tungstenite (WS$_2$) [P6$_3$/mmc], substitutional As on the W site by DD-RSH-CAM (remark: a further charge may be stable; this method missed its lab check) → max. stable charge state q 0.00 e
Ge, Ta interstitial by HSE06 (remark: a lower state may be missing; a charge may not be stable; this method missed its lab check) → max. stable charge state q 2 e
diamond cubic Si [Fd-3m], interstitial Au by HSE06 (remark: a lower state may be missing; this method missed its lab check) → max. stable charge state q 1 e, lowest stable charge state 0.00 e
cubic BN, Mg interstitial by DD-RSH-CAM (remark: a further charge may be stable; a lower state may be missing; this method missed its lab check) → max. stable charge state q 2 e, lowest stable charge state 0.00 e
GaN, substitutional Si on the N site by r2SCAN with HSE06 band edges (remark: a further charge may be stable; this method missed its lab check) → max. stable charge state q 5 e, lowest stable charge state -1 e
rutile MgF2 [P42/mnm], interstitial C by r2SCAN with HSE06 band edges (remark: a lower state may be missing; a further charge may be stable) → max. stable charge state q 4 e
bromellite (BeO), Ru interstitial by DD-RSH-CAM (remark: a lower state may be missing; a further charge may be stable; the carriers may be the host's own; a charge may not be stable; this method missed its lab check) → max. stable charge state q 5 e
trigonal Te [P3121], interstitial Na by DD-RSH-CAM (remark: a lower state may be missing; this method missed its lab check) → max. stable charge state q 1 e, lowest stable charge state 0.00 e
anatase TiO$_2$ [I4$_1$/amd], substitutional B on the O site by HSE06 → max. stable charge state q 5 e, lowest stable charge state 0.00 e
cubic La2O3 [Ia-3], Bi on La's site, on the 8a site with 6 O neighbours at a mean 2.45 Å by HSE06 → max. stable charge state q 2 e, lowest stable charge state -2 e
zinc-blende GeSi [F$\bar{4}$3m], substitutional Mn on the Ge site by r2SCAN with HSE06 band edges (remark: a charge may not be stable; this method missed its lab check) → max. stable charge state q 1 e, lowest stable charge state -2 e
alpha-Ga$_2$O$_3$, substitutional Ge on the Ga site by DD-RSH-CAM (remark: this method missed its lab check) → max. stable charge state q 1 e, lowest stable charge state 0.00 e
GaAl$_7$N$_8$ [Cm], substitutional Sb on the Al site, ordered alloy, Wyckoff position 4b, coordinated by 4 N at an average distance of 1.89 Å by DD-RSH-CAM (remark: a further charge may be stable) → max. stable charge state q 2 e, lowest stable charge state -2 e
ZnSe, substitutional Sb on the Se site by HSE06 (remark: not checked against measurements) → max. stable charge state q 1 e, lowest stable charge state -1 e
HfZrO$_4$ [Cmmm], substitutional Fe on the Hf site by r2SCAN with HSE06 band edges (remark: a further charge may be stable; this method missed its lab check) → max. stable charge state q 1 e
romarchite (SnO), Ru interstitial by HSE06 (remark: a lower state may be missing; a charge may not be stable; this method missed its lab check) → max. stable charge state q 2 e
GeSi$_3$ [P$\bar{4}$m2], substitutional Te on the Ge site, chemically ordered alloy by r2SCAN with HSE06 band edges (remark: a further charge may be stable; this method missed its lab check) → max. stable charge state q 2 e, lowest stable charge state 0.00 e
wurtzite CdS, substitutional Sb on the Cd site by DD-RSH-CAM (remark: a further charge may be stable) → max. stable charge state q 3 e, lowest stable charge state 0.00 e
InN, Al interstitial by HSE06 (remark: a further charge may be stable; a lower state may be missing; this method missed its lab check) → max. stable charge state q 3 e, lowest stable charge state 0.00 e
AlN, O interstitial by HSE06 (remark: a lower state may be missing; this method missed its lab check) → max. stable charge state q 1 e, lowest stable charge state -2 e
GaSb, substitutional Mn on the Ga site by r2SCAN+rVV10 with HSE06 band edges (remark: a further charge may be stable; this method missed its lab check) → max. stable charge state q 0.00 e, lowest stable charge state -1 e
AlAs, substitutional Na on the Al site by HSE06 → max. stable charge state q 1 e, lowest stable charge state -2 e
zeta-Nb$_2$O$_5$, substitutional Si on the O site, 8f position, CN = 2 (Nb), average neighbour distance 1.94 Å by r2SCAN with HSE06 band edges (remark: a lower state may be missing; a charge may not be stable; a further charge may be stable) → max. stable charge state q 6 e
YAl$_3$N$_4$ [Cm], substitutional Ge on the Y site, chemically ordered alloy by HSE06 (remark: this method missed its lab check) → max. stable charge state q 1 e, lowest stable charge state 0.00 e
ferroelectric LiNbO$_3$ [R3c], substitutional P on the O site by r2SCAN with HSE06 band edges (remark: a further charge may be stable; this method missed its lab check) → max. stable charge state q 5 e, lowest stable charge state -1 e
cristobalite-like GeSe2 [I-42d], H on Se's site by r2SCAN+rVV10 with HSE06 band edges (remark: this method missed its lab check) → max. stable charge state q 1 e, lowest stable charge state -1 e
MgO, substitutional Sn on the Mg site by r2SCAN with HSE06 band edges (remark: a further charge may be stable) → max. stable charge state q 2 e, lowest stable charge state 0.00 e
argutite (GeO$_2$), substitutional Mg on the Ge site by r2SCAN with HSE06 band edges (remark: a further charge may be stable) → max. stable charge state q 0.00 e, lowest stable charge state -2 e
α-Sb$_2$Te$_3$, H interstitial by HSE06 (remark: a lower state may be missing; a charge may not be stable; a further charge may be stable; this method missed its lab check) → max. stable charge state q 1 e, lowest stable charge state -1 e
a vacancy of Mo beside O on S's site in free-standing monolayer 2H-MoS2 by HSE06 (remark: a charge is only barely stable) → upper limit of the stable charge-state range 1 e, most negative stable charge state -2 e
ZrO2 [P42/nmc], As on O's site by DD-RSH-CAM (remark: this method missed its lab check) → max. stable charge state q 7 e, lowest stable charge state -1 e
HfO2 [Pca21], H on O's site, on the 4a site with 4 Hf + 3 O neighbours at a mean 2.33 Å by DD-RSH-CAM (remark: the carriers may be the host's own; a further charge may be stable; this method missed its lab check) → max. stable charge state q 1 e, lowest stable charge state -1 e